{"formula": "interstitial H near the pseudomorphic Al0.25Ga0.75As/GaAs(001) interface", "case": "7.0 Å into the GaAs from interface 2, bonded to 1 As + 1 Ga at charge +1, bonded to 1 Ga at charge -1", "xc": "HSE06", "remark": "one site in one model; this method missed its lab check", "isotropic HFCC (75As) of the atom with the largest spin population, charge state 0 [MHz]": 304.0}
{"formula": "ordinary As-As bond with an additional fluorine atom close to the interface between an Al2O3 overlayer and As-terminated GaAs(001)", "case": "1.0 Å into the GaAs from interface 1, the upper As-terminated (001) face of GaAs against Al2O3", "xc": "HSE06", "remark": "one site in one model; the passivant doesn't stay bonded at the defect; the defect moves or rebonds away from this site; this method missed its lab check", "isotropic HFCC (75As) of the atom with the largest spin population, charge state 0 [MHz]": 136.7}
{"formula": "As on In's site near the interface of HfO2 on In-terminated InAs(001)", "case": "0.9 Å into the InAs from interface 2, the lower cation-terminated (001) face of InAs against HfO2, at a site bonded to 2 As + 2 O", "xc": "HSE06", "remark": "one site in one model; this method missed its lab check", "isotropic HFCC (75As) of the atom with the largest spin population, charge state +1 [MHz]": 560.6}